DFT results

We ran ωB97M(2)//PBE0-D3(BJ) on the gas-phase reaction BMe2(NEtMe) → BMe(NEtMe) + Me (remark: not checked against measurements) and found that its bond dissociation enthalpy at 298 K is 431.0 kJ/mol.

When the gas-phase reaction (CH3)2NNH2 → N(CH3)2 + NH2 is calculated with a collision-limit estimate on CCSD(T)//PBE0-D3(BJ) with Lindemann falloff (remark: not checked against measurements), the log10 of an upper bound on the rate constant in s⁻¹ (300 °C, in 100 Pa of N2) is -4.7.

We ran RPBE on rescaled r2SCAN geometries on a suspended (110)-oriented film, 0.61 nm in thickness, of cubic NiAl (nickel monoaluminide) (Pm-3m, no. 221) (3 atomic layers, with 8.6 N atoms/nm² adsorbed in an ordered layer on the top face) (remark: this method missed its lab check on elements' work functions) and found that its work function (mean of the top and bottom faces) is 5.12 eV.

When a Fe interstitial defect (Fe$_{i}$) in GaN (gallium nitride) (charge +3, spin 5/2, about C3v symmetry, nucleus: Ga with 4 N at 1.93 to 1.99 Å, 3.87 Å from the atom with the most spin, mean of 3 alike) is calculated with r2SCAN on HSE06 geometries, the quadrupole coupling eQVzz/h of ⁶⁹Ga is 12.1 MHz and the net spin on the atom (in its Voronoi cell) is 0.001 electrons.

We ran rev-vdW-DF2 on solid Bi(C7H14NS2)3 (C7H14NS2 has SMILES CCCCN(CC)C(=S)[S-]) (molecular crystal, space group P-1, 2 formula units per primitive cell) (remark: this method missed its lab check on differences between like compounds; this functional's sublimation energies depend on the pseudopotentials) and found that its static sublimation energy (no vibrations) is 260.7 kJ/mol, its sublimation enthalpy at 298 K (estimated as the static energy minus 2RT) is 255.7 kJ/mol, its energy to separate the crystal into unrelaxed molecules is 282.6 kJ/mol and its energy change of a free molecule on relaxing from its shape in the crystal is -21.9 kJ/mol.

When [Cu(C$_{7}$H$_{4}$O$_{3}$)(H$_{2}$O)$_{4}$] in aqueous solution (octahedral, doublet, ligand bound by 1 carboxyl O and 1 phenolic O; ligand, in any protonation state: salicylate) is calculated with B3LYP-D4/C-PCM with 12 explicit outer waters, the mean bond length from Cu to the ligand's carboxyl O is 1.936 Å, the mean bond length from Cu to the ligand's phenolic O is 1.955 Å, the mean bond length from Cu to water is 2.273 Å, the number of hydrogen bonds donated to the outer waters is 8 and the number of hydrogen bonds accepted from the outer waters is 7.

When In on a lattice site (In$_{Ge}$) in Ge (germanium) (charge -1, no free-carrier scattering, 1e20 defects/cm³) is calculated with r2SCAN + T-matrix and Boltzmann transport (remark: this method missed its lab check on dopants that give free carriers), the reduction of the lattice thermal conductivity at 300 K is 28 % and the added thermal resistivity at 300 K is 6.4 m K/kW.

When gaseous Sn(NEtMe) (name: (ethylmethylamido)tin) is calculated with binary-encounter-Bethe (BEB) theory on Hartree-Fock orbitals with an ωB97M-V threshold (remark: not checked against measurements), the total electron-impact ionization cross section at 8 eV is 0.662 Å², the total electron-impact ionization cross section at 10 eV is 1.45 Å², the total electron-impact ionization cross section at 12 eV is 2.50 Å², the total electron-impact ionization cross section at 15 eV is 4.11 Å², the total electron-impact ionization cross section at 20 eV is 7.31 Å² and the total electron-impact ionization cross section at 30 eV is 11.6 Å².